{"compound": "monoclinic La2MnCrO6", "space_group": "P2_1/c", "method": "r2SCAN", "density ρ [g/cm³]": 6.69, "cohesive energy per atom [eV atom⁻¹]": 6.23}
{"compound": "Li4HgAs2", "space_group": "P63/mmc", "method": "r2SCAN", "density ρ [g/cm³]": 4.30, "energy relative to the most stable decomposition products [meV/atom]": 3, "cohesive energy per atom [eV atom⁻¹]": 2.42}
{"compound": "cubic Cs2AgFeF6", "space_group": "Fm-3m", "method": "r2SCAN", "density ρ [g/cm³]": 5.23, "energy relative to the most stable decomposition products [meV/atom]": -32, "cohesive energy per atom [eV atom⁻¹]": 4.00}
{"compound": "monoclinic RbNaCdO2", "space_group": "C2/c", "method": "r2SCAN", "density ρ [g/cm³]": 4.68, "energy relative to the most stable decomposition products [meV/atom]": -19, "cohesive energy per atom [eV atom⁻¹]": 3.03}
{"compound": "orthorhombic CuAlS2", "space_group": "Pna2_1", "method": "r2SCAN", "density ρ [g/cm³]": 3.49, "energy relative to the most stable decomposition products [meV/atom]": 7, "cohesive energy per atom [eV atom⁻¹]": 4.31, "experimental value": "CuAlS2 (chalcopyrite, I-42d): density 3.47 g/cm³"}
{"compound": "tetragonal Gd2MgCu2", "space_group": "P4/mbm", "method": "PBE", "density ρ [g/cm³]": 6.94, "energy relative to the most stable decomposition products [meV/atom]": -16, "cohesive energy per atom [eV atom⁻¹]": 3.42, "density of states at the Fermi energy [per eV per atom]": 0.95}
{"compound": "ScPtSn", "space_group": "P-62m", "method": "PBE", "density ρ [g/cm³]": 9.99, "energy relative to the most stable decomposition products [meV/atom]": 8, "cohesive energy per atom [eV atom⁻¹]": 5.26, "density of states at the Fermi energy [per eV per atom]": 0.32}
{"compound": "Ba2Lu2O4Te", "space_group": "P-1", "method": "PBE", "density ρ [g/cm³]": 6.71, "energy relative to the most stable decomposition products [meV/atom]": 45, "cohesive energy per atom [eV atom⁻¹]": 5.90}
{"compound": "cubic Ti3P4", "space_group": "I-43d", "method": "r2SCAN", "density ρ [g/cm³]": 4.27, "energy relative to the most stable decomposition products [meV/atom]": 272, "cohesive energy per atom [eV atom⁻¹]": 4.80, "density of states at the Fermi energy [per eV per atom]": 0.24}
{"compound": "natroxalate (Na2C2O4)", "method": "r2SCAN", "density ρ [g/cm³]": 2.39, "energy relative to the most stable decomposition products [meV/atom]": 18, "cohesive energy per atom [eV atom⁻¹]": 5.24}
{"compound": "orthorhombic Pb2Mn7O9", "space_group": "Amm2", "method": "r2SCAN+U", "density ρ [g/cm³]": 5.71, "energy relative to the most stable decomposition products [meV/atom]": 30}
{"compound": "rhombohedral Li3Cr3Te4I4", "space_group": "R3m", "method": "r2SCAN", "density ρ [g/cm³]": 4.87, "cohesive energy per atom [eV atom⁻¹]": 2.84}
{"compound": "orthorhombic Ba4FeO5", "space_group": "Cmcm", "method": "r2SCAN+U", "density ρ [g/cm³]": 5.77}
{"compound": "orthorhombic Mn2NiH6", "space_group": "Immm", "method": "r2SCAN", "density ρ [g/cm³]": 5.34, "energy relative to the most stable decomposition products [meV/atom]": 80, "cohesive energy per atom [eV atom⁻¹]": 2.79, "density of states at the Fermi energy [per eV per atom]": 0.19}
{"compound": "tetragonal Ba4Bi2O", "space_group": "I4mm", "method": "PBE", "density ρ [g/cm³]": 6.09, "cohesive energy per atom [eV atom⁻¹]": 3.71}
{"compound": "trigonal HfMoO4(SeO3)", "space_group": "P3", "method": "r2SCAN", "density ρ [g/cm³]": 4.25, "energy relative to the most stable decomposition products [meV/atom]": 24, "cohesive energy per atom [eV atom⁻¹]": 5.63}
{"compound": "trigonal RbGd2AsS2", "space_group": "P-3m1", "method": "PBE", "density ρ [g/cm³]": 5.41, "energy relative to the most stable decomposition products [meV/atom]": 4, "cohesive energy per atom [eV atom⁻¹]": 4.63}
{"compound": "hexagonal Hf6NiAl2", "space_group": "P-62m", "method": "r2SCAN", "density ρ [g/cm³]": 11.21, "energy relative to the most stable decomposition products [meV/atom]": -25, "cohesive energy per atom [eV atom⁻¹]": 5.92, "density of states at the Fermi energy [per eV per atom]": 0.80}
{"compound": "triclinic Cd2B2O5", "space_group": "P-1", "method": "r2SCAN", "density ρ [g/cm³]": 5.14, "energy relative to the most stable decomposition products [meV/atom]": -3, "cohesive energy per atom [eV atom⁻¹]": 5.25}
{"compound": "tetragonal Na5BaBi2", "space_group": "I4_1/amd", "method": "r2SCAN", "density ρ [g/cm³]": 4.53, "energy relative to the most stable decomposition products [meV/atom]": 139, "cohesive energy per atom [eV atom⁻¹]": 1.98, "density of states at the Fermi energy [per eV per atom]": 0.36}
{"compound": "ε-FeO(OH)", "space_group": "Pmn2_1", "method": "r2SCAN", "density ρ [g/cm³]": 4.48, "energy relative to the most stable decomposition products [meV/atom]": 11, "cohesive energy per atom [eV atom⁻¹]": 4.61, "experimental value": "FeO(OH) (α (goethite), Pnma): density 4.269 g/cm³ (298 K, X-ray density)"}
{"compound": "hexagonal CsTiBr3", "space_group": "P6_3/mmc", "method": "r2SCAN+rVV10", "density ρ [g/cm³]": 4.47, "energy relative to the most stable decomposition products [meV/atom]": -50, "cohesive energy per atom [eV atom⁻¹]": 3.74}
{"compound": "Rb2K4Te3", "space_group": "I4/mmm", "method": "r2SCAN", "density ρ [g/cm³]": 2.75, "energy relative to the most stable decomposition products [meV/atom]": 12, "cohesive energy per atom [eV atom⁻¹]": 2.52}
{"compound": "cubic RhMoF6", "space_group": "Fm-3m", "method": "r2SCAN", "density ρ [g/cm³]": 3.63, "energy relative to the most stable decomposition products [meV/atom]": 190, "cohesive energy per atom [eV atom⁻¹]": 4.20, "density of states at the Fermi energy [per eV per atom]": 0.41}